| Compound | Symmetry | Method | Remark | Surface energy γ [J m⁻²] |
|---|---|---|---|---|
| Zr2GaSi3(110) slab | Pmma | r²SCAN | - | 1.75 |
| GaSi3C3N(01-15) slab | R3m | r²SCAN | may be polar | 3.18 |